DFT results

MnTaO4 (P-1)
functional: r2SCAN+U
Mn 3d orbital occupancy per atom: 4.9
Mn 3d-band center vs. VBM (occupied states): -3.65 eV
Ta 5d orbital occupancy per atom: 2.3
Ta 5d-band center vs. VBM (occupied states): -4.50 eV
O 2p orbital occupancy per atom: 5.0
O 2p-band center vs. VBM (occupied states): -3.34 eV

ScRh3B (Pm-3m)
functional: r2SCAN meta-GGA
ΔEf: -0.80 eV per atom

Ba2V2F11 (P3_2)
functional: HSE06 hybrid DFT
calculated minimum vertical gap between the valence and conduction bands: 1.91 eV

BaMn(AsO4)2 (C2/m)
functional: r2SCAN+U shifted to the HSE06 gap
optical absorption edge at 1 μm⁻¹ (direct transitions only): 4.05 eV
calculated absorption onset relative to the band gap: 0.48 eV
optical absorption edge at 10 μm⁻¹ (direct transitions only): 4.16 eV
α at 589 nm (direct transitions only): 0.00 per μm
photovoltaic efficiency limit of a 0.5 μm film from direct optical transitions: 0.3 %

YCu2GaAl (Imm2)
functional: r2SCAN meta-GGA
electronic DOS at the Fermi energy: 0.48 per eV per atom

VO2 (Imm2)
functional: r2SCAN+U
V 3d orbital occupancy per atom: 3.0
V 3d-band center vs. VBM (occupied states): -3.80 eV
O 2p orbital occupancy per atom: 4.8
O 2p-band center vs. VBM (occupied states): -4.35 eV

InTe2Se (P2_1/m)
functional: r2SCAN+rVV10
Re(ε) at 633 nm: -8.7
absorptive part ε2 of the complex permittivity for 633 nm light: 19

CsEu(CO3)2 (C2/c)
functional: r2SCAN meta-GGA
μ_Eu: 6.05 μ_B

Ca2Ni3Rh (R-3m)
functional: r2SCAN meta-GGA
nearest-neighbour Ni–Ni distance: 2.52 Å
dNN(Ni–Rh): 2.58 Å
dNN(Ca–Rh): 2.96 Å

Cr2P3 (C2/m)
functional: r2SCAN meta-GGA
net spin moment: 0.00 μB/atom

Y2Ru3IrGe4 (P-4m2)
functional: r2SCAN meta-GGA
CIE L*: 73
color coordinate a*: -5
colour coordinate b*: 6
CIELAB chroma: 8

NbPdGa (P6_3/mmc)
functional: r2SCAN meta-GGA
avg. Bader charge (Nb): 1.00 e
avg. Bader charge (Pd): -0.97 e
avg. Bader charge (Ga): -0.03 e

Ba6NpO8 (Fm-3m)
functional: r2SCAN meta-GGA
net spin moment: 0.00 μB/atom

C22H30N4O6 (P-1)
functional: r2SCAN+rVV10
density of states effective mass for electrons: 9.5 m0
electron effective density of states (Nc) at 300 K: 7.3e+20 per cm³
energy distance from the lowest conduction band to the next: 1.22 eV
valence-band hole effective mass: 1.9 m0
hole density-of-states effective mass: 5.5 m0
effective density of states in the valence band at 300 K: 3.2e+20 per cm³

YIr2CuB (P4/mmm)
functional: r2SCAN meta-GGA
bulk modulus: 196 GPa

Na3TaSe2S2 (Fmm2)
functional: r2SCAN+rVV10
effective electron mass in the b direction: 0.90 m0
electron m* (∥ a): 2.2 m0
effective electron mass in the c direction: 4.1 m0

Sc3MgGa12 (P4/mmm)
functional: r2SCAN meta-GGA
electronic DOS at the Fermi energy: 0.43 per eV per atom

C14H16CoN6O4S2 (P-1)
functional: r2SCAN+rVV10
dNN(O–H): 0.98 Å
dNN(N–H): 1.01 Å
dNN(C–H): 1.08 Å
dNN(C–N): 1.17 Å
dNN(C–O): 1.24 Å
nearest-neighbour C–C distance: 1.39 Å

Y2TeO6 (P321)
functional: r2SCAN meta-GGA
avg. Bader charge (Y): 2.31 e
avg. Bader charge (Te): 3.46 e
avg. Bader charge (O): -1.35 e

CaMg2AsP (P3m1)
functional: HSE06 hybrid DFT
calculated minimum vertical gap between the valence and conduction bands: 2.80 eV
calculated band-gap energy (incl. SOC): 1.97 eV

TiNbSn (P6_3/mmc)
functional: r2SCAN meta-GGA
electronic DOS at the Fermi energy: 0.85 per eV per atom

Sr2CuIO6 (I4/m)
functional: r2SCAN meta-GGA
Sr 4d partial density of states at the Fermi level per eV per Sr atom: 0.002
Cu 3d partial density of states at the Fermi level per eV per Cu atom: 0.61
I 5p partial density of states at the Fermi level per eV per I atom: 0.010
O 2p partial density of states at the Fermi level per eV per O atom: 0.043

KV(SO4)2 (C2/m)
functional: GW (G0W0 from r2SCAN)
calculated energy band gap: 3.19 eV

InCr5Se8 (F-43m)
functional: r2SCAN meta-GGA
saturation magnetic polarisation Js: 0.64 T